Formula & Symmetry & Case & Method & Remark & Log10 of the equilibrium pairing constant (the pairs' concentration over the product of the lone atoms', all per host atom, in dilute solution at 100 °C) & Log10 of the equilibrium pairing constant (the pairs' concentration over the product of the lone atoms', all per host atom, in dilute solution at 400 °C) \\
\hline
copper (Cu) & Fm$\bar{3}$m & Al_Cu–F_Cu defect pair, supercell with 108 lattice sites & RPBE on rescaled r2SCAN geometries & not checked against measurements; only an order of magnitude, with no vibrational entropy & 6.3 & 3.4 \\